r2SCAN+rVV10 predicts that tetradymite (Bi2Te2S) (R-3m) (-3% uniaxial strain along [11-20], other dimensions held) has an E<sub>strained</sub> − E<sub>unstrained</sub> of 7.592 meV/atom and an applied uniaxial stress (σ > 0 for tension) of -2.621 GPa.

PET-OMAD-S (machine-learned potential) gives RbPSSe2 (Immm) an E<sub>form</sub> of -0.56 eV atom⁻¹.

optB88-vdW gives the Ta-Au-Ga compound Ta<sub>2</sub>AuGa (Cmm2) a mean density of states in a window of roughly ±0.2 eV centred on E<sub>F</sub> of 0.540 states/eV per atom and a mean Fermi velocity ⟨v<sub>F</sub>⟩ of 4.283 10⁵ m/s.

HSE06 hybrid DFT predicts that LaRu2Ga2 (I4/mmm) (remark: without LO-TO splitting) has a highest-frequency Γ mode without LO–TO splitting of 275 cm-1.